DFT results

Crystal, Space group, Case, Theory, Remark, Result
ordered Ge0.5Si2Sn0.5C2, Imm2, -1% (001) biaxial strain, PBE, -, "density of states within about 0.2 eV of the Fermi energy 0.099 states/eV per atom; average in-plane normal stress (+ tensile, − compressive) -2.997 GPa"
VZrSiGe, Pmm2, -, vdW-DF-cx, -, density of states within about 0.2 eV of the Fermi energy 0.852 states/eV per atom
Nb2Ti3C2N3, Imm2, -1.5% (001) biaxial strain, r2SCAN, -, "density of states within about 0.2 eV of the Fermi energy 0.393 states/eV per atom; E(ε) − E(0) 8.881 meV atom⁻¹; average in-plane normal stress (+ tensile, − compressive) -9.095 GPa"
NiCo2IrGe2, P-4m2, -, PBE, -, density of states within about 0.2 eV of the Fermi energy 1.149 states/eV per atom; spin polarization P close to the Fermi level -72.19 %; largest local spin magnetic moment μ_spin 1.303 μ_B
iron ditelluride, P-3m1, -, PBE, not the ground state, density of states within about 0.2 eV of the Fermi energy 1.150 states/eV per atom; average Fermi velocity 2.220 10⁵ m/s; spin polarization P close to the Fermi level -68.84 %; largest local spin magnetic moment μ_spin 1.533 μ_B
SnRuBa2O6, P4/mmm, -0.5% (001) biaxial strain, PBEsol, -, "density of states within about 0.2 eV of the Fermi energy 0.419 states/eV per atom; E(ε) − E(0) 0.742 meV atom⁻¹; average in-plane normal stress (+ tensile, − compressive) -1.865 GPa"
LaLuPCl, R3m, -, PBE, -, density of states within about 0.2 eV of the Fermi energy 0.359 states/eV per atom; average Fermi velocity 5.265 10⁵ m/s
Mo2NbTiN4, Cm, -, LDA, -, density of states within about 0.2 eV of the Fermi energy 0.450 states/eV per atom
ordered TiS1.5Se0.5, P3m1, -, LDA, doubtful, density of states within about 0.2 eV of the Fermi energy 0.219 states/eV per atom
AlGa3N3As, P3m1, -, PBE, -, density of states within about 0.2 eV of the Fermi energy 0.163 states/eV per atom
VWS2Se2, P-6m2, -, optB88-vdW, -, density of states within about 0.2 eV of the Fermi energy 0.396 states/eV per atom; spin polarization P close to the Fermi level -46.66 %; largest local spin magnetic moment μ_spin 0.710 μ_B
SnSi4C, P3m1, +0.8% (0001) biaxial strain, LDA, doubtful, density of states within about 0.2 eV of the Fermi energy 0.165 states/eV per atom
rocksalt niobium monocarbide, Fm-3m, +0.8% (001) biaxial strain, PBE, -, "density of states within about 0.2 eV of the Fermi energy 0.379 states/eV per atom; average Fermi velocity 7.913 10⁵ m/s; E(ε) − E(0) 3.060 meV atom⁻¹; average in-plane normal stress (+ tensile, − compressive) 5.617 GPa"
NbCu, Cmcm, -, PBEsol, -, density of states within about 0.2 eV of the Fermi energy 0.789 states/eV per atom
TiCoMoAl, F-43m, on the lattice of TiWMoAl, PBE, -, density of states within about 0.2 eV of the Fermi energy 1.033 states/eV per atom; spin polarization P close to the Fermi level -11.17 %; largest local spin magnetic moment μ_spin 1.558 μ_B; direction-averaged Drude plasma frequency 3.833 eV; directionally averaged resistivity–mean free path product 10.11 10⁻¹⁶ Ω m²
MoW6, Fmmm, +1% (010) biaxial strain, PBE, -, "density of states within about 0.2 eV of the Fermi energy 0.498 states/eV per atom; E(ε) − E(0) 5.083 meV atom⁻¹; average in-plane normal stress (+ tensile, − compressive) 4.901 GPa"
ordered InP0.25Sb0.75, P3m1, +1.6% (0001) biaxial strain, vdW-DF2, -, "density of states within about 0.2 eV of the Fermi energy 0.099 states/eV per atom; E(ε) − E(0) 3.797 meV atom⁻¹; average in-plane normal stress (+ tensile, − compressive) 0.979 GPa"
AlGaO3, Pm-3m, -, PBEsol, -, density of states within about 0.2 eV of the Fermi energy 0.454 states/eV per atom
Zr6CN3, R3, -, r2SCAN, -, density of states within about 0.2 eV of the Fermi energy 0.590 states/eV per atom
CuGeO2, Cm, -, vdW-DF-cx, -, density of states within about 0.2 eV of the Fermi energy 0.669 states/eV per atom; largest local spin magnetic moment μ_spin 0.001 μ_B
Ti2Nb3N5, I4/mmm, at the lattice parameters of Hf3Ti2N5, PBE, -, density of states within about 0.2 eV of the Fermi energy 0.471 states/eV per atom
niobium disulfide, -, 2D sheet, PBEsol, -, density of states within about 0.2 eV of the Fermi energy 0.881 states/eV per atom; average in-plane Young's modulus of the sheet 92.84 N/m
InBTeF4, F-43m, -, PBE, -, density of states within about 0.2 eV of the Fermi energy 0.101 states/eV per atom
Fe2Ca2OS2F2, I4/mmm, at the lattice parameters of Sr2Fe2OS2F2, vdW-DF-C09, -, density of states within about 0.2 eV of the Fermi energy 0.521 states/eV per atom; spin polarization P close to the Fermi level -40.28 %; largest local spin magnetic moment μ_spin 3.329 μ_B